DFT results

Pd2Si (space group No. 189), Fe2P-type structure, in shear on (11-20) along [0001], other stresses relaxed by DFT-r2SCAN -> bond distance r_Pd–Si (bond with the largest elongation, shear strain 12.2%) 3.057 Å, bond distance r_Pd–Si (bond with the largest elongation, shear strain 14%) 3.122 Å, bond distance r_Pd–Si (bond with the largest elongation, shear strain 15.1%) 3.168 Å, bond distance r_Pd–Si (bond with the largest elongation, shear strain 15.8%) 3.201 Å, bond distance r_Pd–Si (bond with the largest elongation, shear strain 16.2%) 3.233 Å, bond distance r_Pd–Si (bond with the largest elongation, shear strain 16.6%) 3.283 Å